First-principles data

Ni3SbP4O16 (Pm) was studied in r2SCAN+U, where its first-neighbor distance r(P–O) equals 1.46 angstrom, its first-neighbor distance r(Ni–O) equals 1.91 angstrom and its first-neighbor distance r(Sb–O) equals 1.93 angstrom.
Ag2IrLa3 (Cmmm) was studied in DFT (r2SCAN), where its first-neighbor distance r(La–Ir) equals 2.94 angstrom and its first-neighbor distance r(La–Ag) equals 3.17 angstrom.
Within DFT (r2SCAN), SnIr2La2 (C2/c) is found to have a closest Ir–Ir contact distance of 2.58 angstrom, a first-neighbor distance r(Ir–Sn) of 2.74 angstrom and a first-neighbor distance r(La–Ir) of 3.01 angstrom.
Within DFT (r2SCAN), Cm(SO4)F (Pnma) is found to have a first-neighbor distance r(S–O) of 1.45 angstrom and a minimum Cm–F interatomic distance of 2.28 angstrom.
BeS (P-3m1) was studied in r2SCAN+rVV10, where its first-neighbor distance r(Be–S) equals 2.08 angstrom.
Within DFT (r2SCAN), AgNi2Sc (P4/mmm) is found to have a first-neighbor distance r(Ni–Ag) of 2.67 angstrom and a first-neighbor distance r(Sc–Ni) of 2.67 angstrom.
CoNi3S4 (P-43m) was studied in DFT (r2SCAN), where its first-neighbor distance r(Co–S) equals 2.18 angstrom and its first-neighbor distance r(Ni–S) equals 2.20 angstrom.
Cu4LaGeP2 (P4/nmm) was studied in DFT (r2SCAN), where its closest P–P contact distance equals 2.33 angstrom, its first-neighbor distance r(Cu–P) equals 2.40 angstrom, its first-neighbor distance r(Cu–Ge) equals 2.45 angstrom and its first-neighbor distance r(La–P) equals 3.08 angstrom.
CuTlNaI3 (P21/m) was studied in r2SCAN+rVV10, where its first-neighbor distance r(Cu–I) equals 2.59 angstrom, its first-neighbor distance r(Na–I) equals 3.11 angstrom and its first-neighbor distance r(Tl–I) equals 3.41 angstrom.
Within DFT (r2SCAN), PtIrNbTi (Pmmm) is found to have a first-neighbor distance r(Nb–Ir) of 2.77 angstrom and a first-neighbor distance r(Ti–Pt) of 2.77 angstrom.
Within DFT (r2SCAN), Au2PtPd (P4/mmm) is found to have a closest Au–Au contact distance of 2.84 angstrom and a first-neighbor distance r(Pd–Pt) of 2.84 angstrom.
Within r2SCAN+U, V6Mg2Cu4O21 (P1) is found to have a first-neighbor distance r(V–O) of 1.64 angstrom, a first-neighbor distance r(Cu–O) of 1.92 angstrom and a first-neighbor distance r(Mg–O) of 1.99 angstrom.